Simulation summary

- Hf₂TiS₄Se₂ (space group No. 12), nanosheet, layer count 1: SevenNet-0+D3(BJ) (machine-learned potential) cleavage energy 0.46 J/m2
- ordered Hg₀.₅Zn₀.₅S₀.₂₅Te₀.₇₅ (010) (space group No. 8), 6.5-Å-thick slab: SevenNet-l3i5 (machine-learned potential) surface energy 0.12 J/m2
- Sc₃Zr₃MnSb₂ (space group No. 189), neutral Mn-on-Zr antisite (Mn(Zr)), calculated in a cell of 27 atoms: DFT (r2SCAN) density of states within about 0.4 eV of the Fermi level 0.747 states/eV per atom, spin polarisation near the Fermi level 25.67 %, net spin moment of the cell 8.664 μB, largest spin moment on one atom 4.078 μB
- stannite-type Cu₂CdSnTe₄: SCAN0 calculated gap between filled and empty levels 1.299 eV
- Pd₈GaTe₂ (010) (space group No. 2), 12.0-Å-thick slab: DFT (r2SCAN) density of states within about 0.2 eV of the Fermi level 0.497 states/eV per atom
- ordered SnSe₁.₅Te₀.₅ (space group No. 6), Ge dopant on a Sn site (Ge(Sn)) (next to 5 Se and 1 Te), 1 in every 8 substituted: MACE-MPA-0+D3(BJ) (machine-learned potential) substitution energy 0.72 eV
- InGeS₃ (space group No. 162), nanosheet, number of layers: 4: rVV10 calculated band gap 0.89 eV
- NiCuAl₂ (space group No. 225), Zn dopant on a Cu site (Zn(Cu)), 1 in every 8 substituted: hybrid DFT (HSE06) density of states within about 0.4 eV of the Fermi level 0.176 states/eV per atom